First-principles data

Calculations on an S vacancy near the interface between amorphous HfO2 and monolayer WS2, HfO2 on top (1.5 Å into the monolayer WS2 from interface 1) with HISS (remark: one site in one model; the same calculation in HSE06 missed its lab check) yield an ε(0/-1) − E_VBM (monolayer WS2) of 1.48 eV.
With harmonic transition-state theory on r2SCAN+rVV10//rev-vdW-DF2, we obtain for the reaction N2* → 2 N* on Al-terminated NiAl(100) (remark: the same calculation in rev-vdW-DF2 missed its lab check on barriers) a log10 of the forward rate constant in s⁻¹ at 200 °C of 3.1, a log10 of the forward rate constant in s⁻¹ at 300 °C of 4.8, a log10 of the forward rate constant in s⁻¹ at 400 °C of 6.1, a log10 of the backward rate constant in site⁻¹ s⁻¹ at 300 °C and unit coverages of -15.2 and a common logarithm of the reaction probability per molecule striking the surface from the gas at 300 °C of -2.5.
With HSE06+D3(BJ)//r2SCAN+rVV10, we obtain for a cluster of 6 Mg atoms on adsorbate-free Ge(100) in the p(2×2) buckled-dimer reconstruction (lowest form found, unreacted with the surface) (remark: the same calculation in r2SCAN+rVV10 missed its lab check; an atom lies within the surface; a larger cell may hold a lower, longer shape; rests on an intact structure that is metastable against reacting with the surface; the flat form isn't level) an E_b = [n E_adatom/slab − E_cluster/slab − (n − 1) E_slab]/n of 0.27 eV, a binding energy per atom relative to free atoms (positive = bound) of 2.03 eV and a fragmentation energy into adsorbed clusters of 4 and 2 atoms of 0.63 eV.
With r2SCAN+rVV10, we obtain for Cd-doped layered hexagonal ZnO (8.33% of cation sites, layers held flat) (clamped to the wurtzite phase's (0001) plane at -1% biaxial strain, one quasi-random Zn44Cd4O48 cell) (remark: not checked against measurements) a lattice parameter a of 3.224 Å and a c-axis lattice parameter of 4.789 Å.
With HSE06 ΔSCF on r2SCAN+rVV10 geometries, we obtain for an O atom (bonded to Ru, and to Zn of the surface) of intact adsorbed RuO4 on fluorinated wurtzite ZnO(10-10), with 11.9 F per nm² (coverage 0.75 per nm²) (remark: its lab check passed, but had no case like this; the surface is metastable, as it has a lower form; less sure, as electrons probably drifted into a level that the hole pulls down) an O 1s core-level binding energy (CLBE, from the surface's pre-adsorption vacuum level, aligned to one measured peak) of 538.49 eV and a ΔBE(O 1s) vs. the substrate peak of 1.24 eV.
Calculations on Mg-substituted polar orthorhombic HfO2 with Mg on 3.12% of cation sites, having compensating vacancies on 1.56% and uncompensated vacancies on 3.12% of its O sites (stress-free, one quasi-random Hf31MgO61 cell, single domain, axis 1 the long one and 3 along the polarization as counted from fluorite) with r2SCAN (remark: not checked against measurements) yield an elastic tensor component C11 of 357 GPa, an elastic tensor component C22 of 387 GPa, an elastic tensor component C33 of 385 GPa, an elastic tensor component C23 of 128 GPa, an elastic tensor component C13 of 106 GPa and an elastic tensor component C12 of 138 GPa.
Calculations on acetic acid adsorbed on α-cristobalite SiO2(101) with 4.9 NH2 per nm² (coverage 0.61 per nm², intact) with HSE06-D3//r2SCAN+rVV10 (remark: not checked against measurements; the surface is metastable, as it has a lower form) yield a ΔE_ads (negative means binding) of -0.79 eV.
Calculations on the reaction Sr(acnac)* + F* + Hacnac(g) → Sr(acnac)2* + HF(g) (acnac = 4-iminopent-2-en-2-olate) at a top Sr atom (originally bonded to 7 F) on SrF2(111) surface (1.29 nm² cell) with rev-vdW-DF2//r2SCAN+rVV10 (remark: not checked against measurements) yield a reaction energy of ligand uptake of 0.92 eV.
With TASK, we obtain for a near-interface Si vacancy bearing 4 H atoms in the Si4O5N2/Si(001) stack (1.0 Å into the Si from interface 1) (remark: one site in one model; shallow levels aren't counted) a stable charge state throughout the Si band gap of 0.00 e.
Calculations on an In atom (bonded to 4 O; 3.00 Å from the defect) at an O vacancy holding two H (charge +2; as one H on metal and a hydroxyl; the missing O was bonded to 2 In and 2 Zn; nearest metals Zn at 1.9 Å, In at 2.1 Å, Zn at 2.6 Å, In at 3.0 Å and In at 3.6 Å) in amorphous In-Zn-O with In:Zn = 1:1 with HSE06 on r2SCAN geometries (remark: such values missed their lab check, which had only other elements; a learned potential made the glass) yield a ¹¹⁵In quadrupolar coupling constant C_Q of -346 MHz.
Calculations on the point defect Fe_{i} in zinc-blende AlSb (neutral, 2 unpaired electrons, 1e20 defects/cm³) with PBEsol (partly with r2SCAN force constants) + T-matrix and Boltzmann transport (remark: the same calculation in r2SCAN missed its lab check; leaves out scattering by the defect's spin or reorientation) yield an average inverse relaxation time for phonon-defect scattering at 0.5 THz (force-constant change ΔK only) of 0.057 ns⁻¹, an average inverse relaxation time for phonon-defect scattering at 1 THz (force-constant change ΔK only) of 1.5 ns⁻¹, an average inverse relaxation time for phonon-defect scattering at 1.5 THz (force-constant change ΔK only) of 29 ns⁻¹, an average inverse relaxation time for phonon-defect scattering at 2 THz (force-constant change ΔK only) of 32 ns⁻¹ and an average inverse relaxation time for phonon-defect scattering at 3 THz (force-constant change ΔK only) of 15 ns⁻¹.
With DD-r2SCAN, we obtain for the point defect N_{O} in ordered Hf0.5Zr0.5O2 (No. 7) (on the O site with 2 Hf + 2 Zr neighbours at a mean 2.19 Å, net spin 1 μB at charge +6 and 0 μB at charge +5) (remark: it has rearranged away from the named sites; one charge is never the lowest (negative U); an unsure charge correction; a lower structure may be missing; such values missed their lab check) a FWHM at 0 K of the luminescence from electron capture by a centre of charge +6 of 0.53 eV.
With r2SCAN+rVV10 with HSE06 band edges, we obtain for the point defect Li_{Mo} in α-MoTe2 (in the growth that favours it most, with chemical potentials relative to the elements of -1.77 eV for Li and -0.92 eV for Mo) (remark: not checked against measurements) a defect formation energy ΔH_D,q (q = 0, E_F = E_V) of 3.27 eV, a defect formation energy ΔH_D,q (q = -1, E_F = E_V) of 3.74 eV, a defect formation energy ΔH_D,q (q = -2, E_F = E_V) of 4.63 eV, a defect formation energy ΔH_D,q (q = -3, E_F = E_V) of 5.68 eV and a ΔH_f (E_F = E_VBM + E_g/2) of 3.15 eV.
Calculations on the reaction OH* + N2H4 → NHNH2* + H2O (surface group's replacement) on hydroxylated β-Ga2O3(010), with 5.8 terminal OH and 5.8 bridging OH per nm² (1.37 nm² cell) with transition-state theory on RPBE//r2SCAN+rVV10 (remark: not checked against measurements; the barrier may be largely the molecule's release from another site; the products lie above the transition state) yield a log10 of the reaction rate per free site in s⁻¹ from the gas at 1 Torr and 300 °C of -4.3, a log10 of the reaction rate per free site in s⁻¹ from the gas at 1 Torr and 400 °C of -3.5, a log10 k_ads→TS (k in s⁻¹) at 100 °C of -0.5, a log10 k_ads→TS (k in s⁻¹) at 200 °C of 2.3, a log10 k_ads→TS (k in s⁻¹) at 300 °C of 4.1 and a log10 k_ads→TS (k in s⁻¹) at 400 °C of 5.4.
Calculations on a C atom (bonded to 3 H and C) of intact adsorbed EtCOOH on HfO2(-111) (monoclinic, clean surface) (coverage 0.76 per nm²) with HSE06 ΔSCF on r2SCAN+rVV10 geometries (remark: its lab check passed, but had no case like this; at best metastable, as a reacted form is lower; a bond of the surface opens) yield a C 1s core-level binding energy (CLBE, from the surface's pre-adsorption vacuum level, aligned to one measured peak) of 289.84 eV.
With ωB97M-V//ωB97X-D3(BJ), we obtain for the gas-phase dissociative electron attachment e⁻ + WCl5(NHtBu) → WCl4(NHtBu)⁻ + Cl (remark: not checked against measurements; far from the other functionals) a thermochemical threshold E_th(0 K) of -1.34 eV.